crystal; space group; system; method; result
RbLiCdTe2 (rubidium lithium cadmium telluride); I-4m2, #119; -; r2SCAN+rVV10; "shear modulus 12 GPa; E-modulus 30 GPa"
ordered HgTe0.75Se0.25; Pmn2_1, #31; (110) surface plane; r2SCAN+rVV10; surface energy per unit area 0.22 J m⁻²
Ce2PbH2 (cerium lead hydride); I4/mmm, #139; -; DFT (r2SCAN); "crystal density 8.16 g cm⁻³; energy relative to competing phases -48 meV atom⁻¹; atomisation energy per atom 3.82 eV/atom; N(E_F) 0.23 per eV per atom"
CoSeO4·5H2O; P-1; -; hybrid DFT (HSE06); calculated minimum direct energy gap 4.43 eV
Mn4Co5Ga intermetallic; P4/mmm, #123; (102) surface plane; DFT (r2SCAN); surface energy per unit area 2.18 J m⁻²
CaNi2As2; I4/mmm; -; DFT (r2SCAN); "crystal density 6.25 g cm⁻³; energy relative to competing phases -20 meV atom⁻¹; atomisation energy per atom 4.15 eV/atom; N(E_F) 0.46 per eV per atom"
Au3AsTe4; Pmn21; -; r2SCAN+rVV10; "crystal density 8.19 g cm⁻³; energy relative to competing phases 164 meV atom⁻¹; atomisation energy per atom 2.97 eV/atom; N(E_F) 0.32 per eV per atom"
Ti5Si4 (titanium silicide); P4_12_12, #92; -; DFT (r2SCAN); magnetic moment 0.00 Bohr magnetons per atom